LAK on r²SCAN geometries run on amorphous oxide with a metal composition of In:Ga:Zn = 2:1:1, Ga atom (neighbours O at 1.85, 1.89, 2.01 and 2.16 Å; nearest metal In at 3.00 Å; 1.78 Å from the defect) with the most spin in its sphere at an O vacancy (charge +1; the missing O was bonded to 1 In, 1 Ga and 1 Zn; nearest metals Ga at 1.8 Å, In at 2.3 Å, Zn at 2.6 Å, Ga at 3.4 Å and Zn at 3.5 Å) (remark: a learned potential made the glass; it may ionize in a larger cell; this form is never the stable one in HSE06) finished: spin-up minus spin-down s-electron count in the atomic PAW sphere = 0.096 electrons, p-electron spin moment of the atom within its PAW sphere = 0.081 electrons, l = 2 spin population in the atom's PAW augmentation sphere = 0.001 electrons